Formula  Symmetry  Method  Result
In5SnSb3Te  C2221, #20  r2SCAN+rVV10  K0 43 GPa
ThTa2O7  C2/m, #12  G0W0@r2SCAN, with spin-orbit coupling where it matters, averaged at 300 K, over all directions  average electron effective mass me* from G0W0 0.86 m_e
Ba2Nb5O9  P4/mmm, #123  r²SCAN  volumetric mass density 6.86 g cm⁻³; ΔE vs. competing phases -11 meV per atom; atomization energy per atom 6.68 eV atom⁻¹; D(EF) 0.14 per eV per atom
BaNi2P2  I4/mmm, #139  r2SCAN+Gutzwiller  mass enhancement in the Gutzwiller approximation 1.03; γ per f.u. (Gutzwiller) 6.4 mJ/(mol K²); RMS local magnetic moment along one axis on the most magnetic site (Gutzwiller approximation) 0.85 μB